[DFT (PBEsol)] TiRhGe, (11-20) film, about 9 Å thick (on the ordered crystal's own axes), with Ir for the outermost Rh: computed bandgap energy = 0.00 eV
[optB88-vdW] rhombohedral KZrTe2 (space group R3m), (11-20) face, 8.1 Å slab: computed bandgap energy = 0.00 eV
[r2SCAN meta-GGA] Ta2WTiC4, thin film exposing the (100) face, ca. 9 Å thick, outermost titanium exchanged for zirconium: computed bandgap energy = 0.00 eV
[HISS] CaLa4Te5 (space group I4/mmm), (110) surface, 12.7 Å film: computed bandgap energy = 0.00 eV
[HSE06 hybrid DFT] tetragonal Nb2Si2BiSb (space group P4mm): computed bandgap energy = 0.00 eV
[HSE06 hybrid DFT] SrCa2Al, thin film exposing the (110) face, approximately 8 Å thick, indexed in the ordered unit cell, with La on the outermost Ca sites: computed bandgap energy = 0.00 eV
[GAM] monoclinic RhCu5 (space group C2/m), (010) face, 7.3 Å slab: computed bandgap energy = 0.00 eV
[HSE06 hybrid DFT] monoclinic ZnCdHg4S2Se4 (space group Cm): computed bandgap energy = 0.71 eV